DFT results

Task: estimate the PBEsol ΔSCF on r2SCAN+rVV10 geometries result for a C atom (in C4H12NO3Si; bonded to 3 H and N; one of 2 alike) of the adsorbed product of the step O-SiMe2(NMe2)* + O3 → O-SiMe(NMe2)(CH2-OOOH)* (earlier: SiMe2(NMe2)2 binds at O-H and loses NMe2 as HNMe2) on (101) face of alpha-cristobalite SiO₂ carrying 4.9 hydroxyls per square nanometre as single silanols (adsorption density 0.61 nm⁻²) (remark: its lab check passed, but had no case like this; the product may have lower forms).
Answer: core-level C 1s binding energy (from the vacuum level of the adsorbate-free surface, calibrated to one measured line) 291.13 eV